Calculated properties

| formula | symmetry | theory | result |
|---|---|---|---|
| P4S10 | P-1 | r2SCAN+rVV10 | elastic modulus c44 6.0 GPa; elastic modulus c55 5.2 GPa; elastic modulus c66 6.4 GPa; elastic modulus c14 1.9 GPa; elastic modulus c15 1.8 GPa; elastic modulus c16 1.3 GPa |
| calcium cobalt iron oxide (Ca6Co3FeO12) | C2 | r2SCAN+U | E_hull 11 meV atom⁻¹; density 4.48 g/cm^3 |
| NaNpH2Cl8 | P-1 | r2SCAN+rVV10 shifted to the HSE06 gap | calculated E_onset − E_g 0.88 eV; E_onset (direct absorption, α = 10/μm) 3.61 eV; optical absorption coefficient for vertical transitions at a wavelength of 589 nm 0.00 per μm; photovoltaic efficiency limit of a 0.5 μm film from direct optical transitions 3.3 % |
| intermetallic Ta3Zn4 | I4/mmm | r2SCAN | free-carrier plasma frequency 5.20 eV; rms band velocity at the Fermi level 6.47 ×10⁵ m/s; λ × ρ_0 12.7 ×10⁻¹⁶ Ω m²; smallest principal plasma frequency 3.33 eV; ω_p,max 5.91 eV; ρλ product along the best axis 9.94 ×10⁻¹⁶ Ω m² |